| Compound | Space group | Theory | Remark | Density of states within about 0.2 eV of the Fermi level [states/eV per atom] |
|---|---|---|---|---|
| InGa2BSb4 | Pm | MS-B86bl | doubtful: the average over energy may be far from the value at the Fermi level itself, and can even change the other way | 0.051 |
| Sc4Zr2Al2ON | I4/mmm | HSE06 | - | 0.540 |